Simulation summary

Formula & Case & Functional & Remark & E_B(Si 2p3/2) (E_F = 0, calibrated to one experimental line) [eV] \\
\hline
Ir(111), with a quarter layer of O in fcc hollows (2×2) & Si atom (in Cl3Si; bonded to 3 Cl, and to O of the surface) of reacted SiCl4 (split into Cl3Si (on Ir and O) and Cl (on Ir)), coverage 0.98 per nm² & RPBE ΔSCF on r2SCAN+rVV10 geometries & its lab check passed, but had no case like this; other products may be lower & 102.03 \\